First-principles data

RhAl (space group Pm-3m), I trapped at a vacancy of Al, I next to 8 Rh and 6 Al
functional: r2SCAN+rVV10 on rescaled r2SCAN geometries
remark: not checked against measurements; the small cell strains the interstitial, raising its energy
binding energy of interstitial I to the vacancy (positive if they attract, without zero-point energy): 7.66 eV
binding energy of interstitial I to the vacancy (positive if they attract, with zero-point energy from r2SCAN): 7.68 eV

cubic AlRu (space group Pm-3m, No. 221), I at a vacancy trap on the Al sublattice, I adjacent to 8 Ru and 6 Al
functional: RPBE on rescaled r2SCAN geometries
remark: not checked against measurements; the lowest interstitial has a host atom off its site, which may take a high barrier to reach; the small cell strains the interstitial, raising its energy; the lone vacancy reconstructs, with one Ru atom moved from its own site to a site of Al
binding energy of interstitial I to the vacancy (positive if they attract, without zero-point energy): 8.18 eV
binding energy of interstitial I to the vacancy (positive if they attract, with zero-point energy from r2SCAN): 8.18 eV